Within r2SCAN meta-GGA, Cd on Ga's site next to S on N's site in wurtzite GaN (space group P63mc) (charge 0, Cs symmetry, atom: the defect's S, with 3 Ga and 1 Cd as neighbours) is found to have an Einstein frequency along the stiffest axis (all other atoms fixed) of 396 cm^-1, a middle principal Einstein frequency of the atom with the rest of the lattice held fixed of 394 cm^-1 and a ν̃_E (softest axis, all other atoms fixed) of 350 cm^-1.

Within RPBE at r2SCAN's lattice, the C_N–V_B center in c-BN (charge -1, nearly C3v symmetry, atom: the defect's C, with 3 B as neighbours) is found to have an Einstein frequency along the stiffest axis (all other atoms fixed) of 980 cm^-1.

The P_Si–V_Si center in 3C-SiC (space group F-43m, cubic) (3C polytype, charge 0, Cs symmetry, atom: the defect's P, with 4 C as neighbours) was studied in PBEsol at r2SCAN's lattice (remark: the ground state's spin is unsure), where its Einstein frequency along the stiffest axis (all other atoms fixed) equals 528 cm^-1.

Within PBEsol at r2SCAN's lattice, Au on Si's site next to interstitial Li in diamond cubic Si (space group Fd-3m) (charge -1, Cs but nearly C3v symmetry, atom: the defect's Li, with 1 Au and 9 Si as neighbours) is found to have a highest single-atom vibrational wavenumber in a 64-site cell with one k-point and all other atoms frozen of 446 cm^-1.